DFT results

Calculations on C18H19N (C2) with r2SCAN+rVV10 yield a gap slope with pressure of -67.5 meV/GPa, a calculated gap slope with log volume of 0.70 eV, a calculated least direct gap slope with log volume of 0.63 eV and a hydrostatic bulk modulus of 10.3 GPa.
Calculations on HoMoB4 (Pbam) with DFT-r2SCAN (remark: 4f levels left out) yield a gap slope with pressure of -4.8 meV/GPa, a calculated gap slope with log volume of 1.09 eV, a calculated least direct gap slope with log volume of 0.71 eV and a hydrostatic bulk modulus of 225 GPa.
With DFT-r2SCAN, we obtain for TlAl(SO4)2 (P-3m1) a gap slope with pressure of 186 meV/GPa, a calculated gap slope with log volume of -6.40 eV, a calculated least direct gap slope with log volume of -6.40 eV and a hydrostatic bulk modulus of 34.5 GPa.
Calculations on Ba3In2O5F2 (I4/mmm) with DFT-r2SCAN yield a gap slope with pressure of 59.1 meV/GPa, a calculated gap slope with log volume of -5.69 eV, a calculated least direct gap slope with log volume of -8.13 eV and a hydrostatic bulk modulus of 96.2 GPa.
With r2SCAN+rVV10, we obtain for AgC2N3 (Pnma) a gap slope with pressure of -105 meV/GPa, a calculated gap slope with log volume of 2.12 eV, a calculated least direct gap slope with log volume of 1.87 eV and a hydrostatic bulk modulus of 20.2 GPa.
With DFT-r2SCAN, we obtain for the titanium rhodium arsenide TiRhAs (F-43m) a gap slope with pressure of 2.1 meV/GPa, a calculated gap slope with log volume of -0.36 eV, a calculated least direct gap slope with log volume of -5.93 eV and a hydrostatic bulk modulus of 171 GPa.
With r2SCAN+rVV10, we obtain for C20H30Cl2O2P2Pt (P-1) a gap slope with pressure of -53.6 meV/GPa, a calculated gap slope with log volume of 0.54 eV and a hydrostatic bulk modulus of 10.0 GPa.
Calculations on the zinc phosphide Zn7P10 (Fdd2) with DFT-r2SCAN yield a gap slope with pressure of 3.5 meV/GPa, a calculated gap slope with log volume of -0.26 eV, a calculated least direct gap slope with log volume of -0.90 eV and a hydrostatic bulk modulus of 75.3 GPa.
Calculations on chalcopyrite ZnGeSb2 (I-42d) with r2SCAN+rVV10 yield a gap slope with pressure of 105 meV/GPa, a calculated gap slope with log volume of -5.83 eV, a calculated least direct gap slope with log volume of -5.83 eV and a hydrostatic bulk modulus of 55.5 GPa.
With r2SCAN+U, we obtain for schafarzikite-type MnSb2O4 a gap slope with pressure of -31.1 meV/GPa, a calculated gap slope with log volume of 1.47 eV, a calculated least direct gap slope with log volume of 1.41 eV, a log moment slope with log volume of 0.06 and a hydrostatic bulk modulus of 47.2 GPa.
With r2SCAN+rVV10, we obtain for the cadmium zinc telluride CdZnTe2 (Cm) a gap slope with pressure of 80.7 meV/GPa, a calculated gap slope with log volume of -3.80 eV, a calculated least direct gap slope with log volume of -3.80 eV and a hydrostatic bulk modulus of 47.1 GPa.
Calculations on GdMoO4F (P21/c) with DFT-r2SCAN yield a gap slope with pressure of 4.5 meV/GPa, a calculated gap slope with log volume of -0.39 eV, a calculated least direct gap slope with log volume of -0.41 eV, a log moment slope with log volume of 0.01 and a hydrostatic bulk modulus of 85.8 GPa.
With DFT-r2SCAN, we obtain for Zn2OS (I-42d) a gap slope with pressure of 31.9 meV/GPa, a calculated gap slope with log volume of -3.45 eV, a calculated least direct gap slope with log volume of -3.45 eV and a hydrostatic bulk modulus of 108 GPa.
With r2SCAN+rVV10, we obtain for C13H18Cl2FeN4O (P1) a gap slope with pressure of 3.0 meV/GPa, a calculated gap slope with log volume of -0.04 eV, a calculated least direct gap slope with log volume of -0.03 eV, a log moment slope with log volume of -0.01 and a hydrostatic bulk modulus of 14.6 GPa.
With DFT-r2SCAN, we obtain for GaPOSe3 (P1) a gap slope with pressure of -76.3 meV/GPa, a calculated gap slope with log volume of 1.68 eV, a calculated least direct gap slope with log volume of -0.10 eV and a hydrostatic bulk modulus of 22.0 GPa.
Calculations on the potassium osmium oxide K4OsO4 (C2/m) with DFT-r2SCAN yield a gap slope with pressure of 7.1 meV/GPa, a calculated gap slope with log volume of -0.22 eV, a calculated least direct gap slope with log volume of -0.46 eV, a log moment slope with log volume of 0.08 and a hydrostatic bulk modulus of 30.7 GPa.
Calculations on the magnesium zinc manganese oxide Mg14ZnMnO16 (Pmmm) with r2SCAN+U yield a gap slope with pressure of 23.6 meV/GPa, a calculated gap slope with log volume of -3.95 eV, a log moment slope with log volume of 0.05 and a hydrostatic bulk modulus of 167 GPa.
Calculations on the strontium chromium molybdenum oxide Sr4CrMoO8 (C2/m) with r2SCAN+U yield a gap slope with pressure of -3.0 meV/GPa, a calculated gap slope with log volume of 0.42 eV, a log moment slope with log volume of 0.26 and a hydrostatic bulk modulus of 138 GPa.
With r2SCAN+rVV10, we obtain for Ti3Sn5S12 (Pm) a gap slope with pressure of -83.1 meV/GPa, a calculated gap slope with log volume of 2.73 eV, a calculated least direct gap slope with log volume of 2.77 eV and a hydrostatic bulk modulus of 32.8 GPa.
With r2SCAN+rVV10, we obtain for SO2F2 (P4_12_12) a gap slope with pressure of 36.9 meV/GPa, a calculated gap slope with log volume of -0.39 eV, a calculated least direct gap slope with log volume of -0.51 eV and a hydrostatic bulk modulus of 10.5 GPa.
Calculations on the neodymium copper oxide Nd2Cu2O5 (Pbam) with DFT-r2SCAN (remark: 4f levels left out; 4f moments left out) yield a gap slope with pressure of -4.6 meV/GPa, a calculated gap slope with log volume of 0.65 eV, a calculated least direct gap slope with log volume of 0.74 eV, a log moment slope with log volume of 0.38 and a hydrostatic bulk modulus of 142 GPa.
Calculations on cubic spinel ZnIn2O4 with DFT-r2SCAN yield a gap slope with pressure of 29.5 meV/GPa, a calculated gap slope with log volume of -4.63 eV, a calculated least direct gap slope with log volume of -4.67 eV and a hydrostatic bulk modulus of 157 GPa.
Calculations on the bismuth ruthenium oxide BiRuO4 (P2_1/c) with DFT-r2SCAN yield a gap slope with pressure of -14.1 meV/GPa, a calculated gap slope with log volume of 1.98 eV, a calculated least direct gap slope with log volume of 1.41 eV, a log moment slope with log volume of 0.65 and a hydrostatic bulk modulus of 140 GPa.
Calculations on BaZnMnTe3 (Cmcm) with r2SCAN+rVV10 yield a gap slope with pressure of -45.0 meV/GPa, a calculated gap slope with log volume of 1.63 eV, a calculated least direct gap slope with log volume of 1.63 eV, a log moment slope with log volume of 0.09 and a hydrostatic bulk modulus of 36.1 GPa.
Calculations on CuInSeS (Cc) with DFT-r2SCAN yield a gap slope with pressure of 37.8 meV/GPa, a calculated gap slope with log volume of -2.53 eV, a calculated least direct gap slope with log volume of -2.53 eV and a hydrostatic bulk modulus of 67.0 GPa.
Calculations on the calcium chromium tantalum nitride Ca3CrTa3N8 (R-3m) with DFT-r2SCAN yield a gap slope with pressure of -16.7 meV/GPa, a calculated gap slope with log volume of 3.08 eV, a calculated least direct gap slope with log volume of 2.71 eV, a log moment slope with log volume of 0.31 and a hydrostatic bulk modulus of 184 GPa.
Calculations on MnPO4 (P-1) with r2SCAN+U yield a gap slope with pressure of 12.6 meV/GPa, a calculated gap slope with log volume of -0.57 eV, a calculated least direct gap slope with log volume of -1.53 eV, a log moment slope with log volume of 0.06 and a hydrostatic bulk modulus of 45.7 GPa.
With DFT-r2SCAN, we obtain for chalcopyrite BeGeN2 a gap slope with pressure of -1.2 meV/GPa, a calculated gap slope with log volume of 0.25 eV, a calculated least direct gap slope with log volume of 0.18 eV and a hydrostatic bulk modulus of 209 GPa.
Calculations on cubic perovskite CsGeBr3 with r2SCAN+rVV10 yield a gap slope with pressure of -190 meV/GPa, a calculated gap slope with log volume of 5.37 eV, a calculated least direct gap slope with log volume of 5.37 eV and a hydrostatic bulk modulus of 28.2 GPa.
Calculations on InAlP2S8 (P222) with r2SCAN+rVV10 yield a gap slope with pressure of 45.9 meV/GPa, a calculated gap slope with log volume of -0.44 eV, a calculated least direct gap slope with log volume of -0.51 eV and a hydrostatic bulk modulus of 9.7 GPa.
Calculations on GeSb2Te4 (Pbam) with r2SCAN+rVV10 yield a gap slope with pressure of -150 meV/GPa, a calculated gap slope with log volume of 2.76 eV, a calculated least direct gap slope with log volume of 3.83 eV and a hydrostatic bulk modulus of 18.4 GPa.
Calculations on the potassium molybdenum chloride K3Mo2Cl9 (P6_3/m) with r2SCAN+U+rVV10 yield a gap slope with pressure of -70.1 meV/GPa, a calculated gap slope with log volume of 1.13 eV, a calculated least direct gap slope with log volume of 1.13 eV, a log moment slope with log volume of 0.12 and a hydrostatic bulk modulus of 16.2 GPa.